harmonic transition-state theory on r2SCAN+rVV10//rev-vdW-DF2 run on the reaction Ru(acac)2(CO)2* + O* → Ru(CH3C(O)CHC(CH2)O)(acac)(CO)2* + OH* on Ru(0001), acac: acetylacetonate (remark: the same calculation in rev-vdW-DF2 missed its lab check on barriers) finished: log10 of the forward rate constant in s⁻¹ at 200 °C, per site at unit coverages = -0.7, log10 of the forward rate constant in s⁻¹ at 300 °C, per site at unit coverages = 1.8, log10 of the forward rate constant in s⁻¹ at 400 °C, per site at unit coverages = 3.5, log10(k_rev/s⁻¹) at 300 °C, per site at unit coverages = -7.5
harmonic transition-state theory on optB88-vdW//rev-vdW-DF2 run on reaction Mo(C6H6)* → Mo(cyclo[CCHCHCHCHCH])* + H* on Mo(321) (remark: the same calculation in rev-vdW-DF2 missed its lab check on barriers; the barrier may be far too high, as the path may not begin at the reactant's lowest pose) finished: log10 of the rate constant of the forward reaction in s⁻¹ at 200 °C = 4.7, log10 of the rate constant of the forward reaction in s⁻¹ at 300 °C = 6.3, log10 of the rate constant of the forward reaction in s⁻¹ at 400 °C = 7.4, log10(k_rev/s⁻¹) at 300 °C, per site at unit coverages = 2.0
harmonic transition-state theory on optB88-vdW//rev-vdW-DF2 run on the reaction SiH2SiH2* → 2 SiH2* on Si-terminated C49-TiSi2(021) (axes a < c < b) (remark: the same calculation in rev-vdW-DF2 missed its lab check on barriers; the saddle has no imaginary mode on a rigid slab; an earlier saddle may be higher) finished: log10 of the rate constant of the forward reaction in s⁻¹ at 200 °C = 4.8, log10 of the rate constant of the forward reaction in s⁻¹ at 300 °C = 6.2, log10 of the rate constant of the forward reaction in s⁻¹ at 400 °C = 7.3, log10(k_rev/s⁻¹) at 300 °C, per site at unit coverages = 10.7
harmonic transition-state theory on r2SCAN+rVV10//rev-vdW-DF2 run on dissociation of adsorbed CH2CCH into CHCCH* and H* on Si-terminated TaSi2(10-12) (remark: the same calculation in rev-vdW-DF2 missed its lab check on barriers; the surface itself rearranges) finished: log10 of the rate constant of the forward reaction in s⁻¹ at 200 °C = 5.0, log10 of the rate constant of the forward reaction in s⁻¹ at 300 °C = 6.4, log10 of the rate constant of the forward reaction in s⁻¹ at 400 °C = 7.4, log10(k_rev/s⁻¹) at 300 °C, per site at unit coverages = 4.4
harmonic transition-state theory on rev-vdW-DF2 run on RhCl(PF3)2* + BH2* → Rh(PF3)2* + BH2Cl* on Rh(211) (remark: this method missed its lab check on barriers; a bond is so stretched that an adsorbate may be little more than its pieces; the barrier may be far too high, as the path may not begin at the reactant's lowest pose; the path may not begin at the reactant's pose; only an estimate, as no saddle converged; further bonds break past the saddle) finished: log10 of the forward rate constant in s⁻¹ at 200 °C, per site at unit coverages = 3.7, log10 of the forward rate constant in s⁻¹ at 300 °C, per site at unit coverages = 5.2, log10 of the forward rate constant in s⁻¹ at 400 °C, per site at unit coverages = 6.2
harmonic transition-state theory on optB88-vdW//rev-vdW-DF2 run on CH2CO* → CH2* + CO* on W(110) (remark: the same calculation in rev-vdW-DF2 missed its lab check on barriers) finished: log10 of the rate constant of the forward reaction in s⁻¹ at 200 °C = 5.2, log10 of the rate constant of the forward reaction in s⁻¹ at 300 °C = 6.6, log10 of the rate constant of the forward reaction in s⁻¹ at 400 °C = 7.6, log10(k_rev/s⁻¹) at 300 °C, per site at unit coverages = 4.4, log10 of the reaction probability per incident gas molecule at 300 °C = 0.0
harmonic transition-state theory on optB88-vdW//rev-vdW-DF2 run on CH3CH(CH3)NCH2* dissociation to CH3CH(CH3)NCH* + H* at the (111) surface of nickel (remark: the same calculation in rev-vdW-DF2 missed its lab check on barriers) finished: log10 of the rate constant of the forward reaction in s⁻¹ at 200 °C = 10.7, log10 of the rate constant of the forward reaction in s⁻¹ at 300 °C = 11.2, log10 of the rate constant of the forward reaction in s⁻¹ at 400 °C = 11.5, log10(k_rev/s⁻¹) at 300 °C, per site at unit coverages = 6.8, log10 of the reaction probability per incident gas molecule at 300 °C = 0.0
harmonic transition-state theory on RPBE//rev-vdW-DF2 run on reaction TiCpCl* → TiCl* + (Cp)* on Al-terminated γ-TiAl(110) (remark: may include the slab's own magnetism; the saddle has no imaginary mode on a rigid slab) finished: log10 of the rate constant of the forward reaction in s⁻¹ at 200 °C = -3.7, log10 of the rate constant of the forward reaction in s⁻¹ at 300 °C = -0.7, log10 of the rate constant of the forward reaction in s⁻¹ at 400 °C = 1.4